Calculated properties

TiPt6Sn (space group R-3m), (0001) surface by RPBE (remark: on (0001), nearest to Pt) → transition-state energy for splitting H2 in RPBE 0.26 eV, energy of H2's fragments side by side in RPBE -0.19 eV